Simulation summary

We ran B3LYP on RuAsSe (P21) (+1% equibiaxial strain in (001)) and found that its computed minimum direct band gap is 2.354 eV.